Computed values

hybrid DFT (HSE06) gives Ge2PbSiN4O2 (P1) (remark: doubtful: it includes the strain energy of another functional's geometry) an energy relative to the composition-weighted average of GeSiN2O and GePbN2O in their Cm forms of -9.108 meV per atom.